First-principles data

Task: estimate the DFT (r2SCAN) result for chromium(III) phosphide (P63/mmc, No. 194).
Answer: average DOS within approximately ±0.2 eV of the Fermi level 0.391 states/eV per atom, ⟨v_F⟩ 5.827 10⁵ m/s, spin polarization near the Fermi level 58.77 % and maximum atom-resolved spin moment 2.718 Bohr magnetons

Q: What does DFT (PBE) give for Co3InN (Pm-3m, No. 221) (-2% uniaxial strain along [111])?
A: The average DOS within approximately ±0.2 eV of the Fermi level is 0.588 states/eV per atom, the spin polarization near the Fermi level is -38.53 %, the maximum atom-resolved spin moment is 0.956 Bohr magnetons, the strain energy E_s is 3.645 meV atom⁻¹ and the tension-positive uniaxial stress is -4.850 GPa.

Task: estimate the DFT (r2SCAN) result for NbNH (Pmn21, No. 31) (on the lattice of NbNF).
Answer: average DOS within approximately ±0.2 eV of the Fermi level 0.243 states/eV per atom

Task: estimate the PBE+D3(BJ) result for VPt2Se4Te2 (C2/m, No. 12).
Answer: average DOS within approximately ±0.2 eV of the Fermi level 0.549 states/eV per atom, spin polarization near the Fermi level 59.73 % and maximum atom-resolved spin moment 1.525 Bohr magnetons

Q: What does optB88-vdW give for HfNbN2 (P-6m2, No. 187)?
A: The average DOS within approximately ±0.2 eV of the Fermi level is 0.348 states/eV per atom and the ⟨v_F⟩ is 4.507 10⁵ m/s.

Q: What does LDA (VWN) give for IrCoNiAl3 (P4mm, No. 99) (on the lattice of IrPtNiAl3)?
A: The average DOS within approximately ±0.2 eV of the Fermi level is 0.528 states/eV per atom and the maximum atom-resolved spin moment is 0.000 Bohr magnetons.

Q: What does WC give for ZrVCN (P4/mmm, No. 123) (on the lattice of ZrNbCN)?
A: The average DOS within approximately ±0.2 eV of the Fermi level is 0.614 states/eV per atom, the ⟨v_F⟩ is 3.945 10⁵ m/s and the spin polarization near the Fermi level is 19.84 %.

Q: What does MS2 give for cubic cadmium hafnate (remark: doubtful)?
A: The average DOS within approximately ±0.2 eV of the Fermi level is 0.044 states/eV per atom.